- CH3OH* → CH3O* + H* reaction on toluene-precovered (1.1 toluene/nm²) Mo(110), surface cell area 1.75 nm²: optB88-vdW//rev-vdW-DF2 (remark: the same calculation in rev-vdW-DF2 missed its lab check on clean surfaces' barriers; the clean surface's cell may differ in width) transition-state energy relative to that on the clean surface, both referenced to the gas phase 0.08 eV